DFT results

Task: estimate the r²SCAN+rVV10 result for SrAg₂C₂O₆ (space group P-3, #147).
Answer: volume 14 Å³/atom

Task: estimate the PET-OMat-S (machine-learned potential) result for cubic perovskite SrFeO3 (space group Pm-3m) (+2% biaxial strain in the (001) plane).
Answer: volume 12 Å³/atom

Q: What does LDA give for C₂H₄O₂SSe (space group Pc, #7)?
A: The calculated band gap is 3.0 eV.

Task: estimate the PET-MAD-S 1.6 (machine-learned potential) result for Cu3AlGa2Te6 (space group Cm) (Cm order with 53% unlike pairs).
Answer: volume 28 Å³/atom